{"formula": "PI3NH3", "sg": "#8", "xc": "r2SCAN+D4", "magnetic moment [μB/atom]": 0.0}
{"formula": "Pd3Tl2TeS", "sg": "R3m", "xc": "DFT (r2SCAN)", "magnetic moment [μB/atom]": 0.0}
{"formula": "Gd-Cu-Al compound GdCuAl3", "sg": "#107", "xc": "DFT (r2SCAN)", "magnetic moment [μB/atom]": 0.0}
{"formula": "Cs-Sn compound CsSn2", "sg": "#194", "xc": "DFT (r2SCAN)", "magnetic moment [μB/atom]": 0.0}